Simulation summary

## R-Nb2O5 in C2/m, (110) face, 3.7 Å thin film
DFT-r2SCAN results
calculated band gap: 3.02 eV
experiment: Nb2O5 (phase not stated): band gap = 3.4 eV (n-type)

## Bi3SbTe6 in Pm
HSE06@PBE results
calculated band gap: 0.49 eV